First-principles data

| Formula | Space group | Functional | Remark | Heat of formation [eV per atom] | experimental value |
|---|---|---|---|---|---|
| ordered SnYCuAs$_{1.5}$P$_{0.5}$ | Cm | WC | doubtful: it includes the strain energy of another functional's geometry | -0.61 | - |
| Cs$_2$NaAsBr$_2$Cl$_4$ | I4/mmm | HSE06 | - | -1.47 | - |
| AgCuTi$_{4}$Zr$_{6}$ | I4/mmm | r2SCAN | - | 0.01 | - |
| NaLaBaS$_{3}$ | Cmcm | PBEsol | - | -1.84 | - |
| Cd3In2GaP3Se3 | Cm | PBEsol | - | -0.39 | - |
| AlCaF$_{6}$ | Fm-3m | LDA | - | -3.47 | - |
| α-zirconium monosilicide | - | r2SCAN | - | -0.99 | formation enthalpy = -37 kcal/mol (FeB type, 298 K) |
| WCdBa$_{2}$O$_{6}$ | I4/m | PBEsol | - | -2.47 | - |
| Sr$_{4}$PBiO | I4mm | PBEsol | - | -1.57 | - |
| ordered Hf$_{2}$CSi$_{0.5}$Sn$_{0.5}$ | P-6m2 | r2SCAN-L | doubtful: it includes the strain energy of another functional's geometry | -0.82 | - |
| InSbF6 | C2/m | LDA | doubtful: it includes the strain energy of another functional's geometry | -2.51 | - |
| ordered Cs$_{0.5}$Rb$_{1.5}$KTlTe$_{2}$ | Pm | HSE06 | - | -0.90 | - |
| BaRa$_{3}$O$_{4}$ | Cmmm | r2SCAN | - | -2.58 | - |
| HfSn$_{2}$O$_{4}$ | P4$_{2}$/mbc | N12 | doubtful: it includes the strain energy of another functional's geometry | -2.24 | - |
| In6PSb3As2 | C2 | PET-MAD-S 1.6 (machine-learned potential) | - | -0.28 | - |
| CoFe2Cu2 | P2/m | HSE06 | - | 0.02 | - |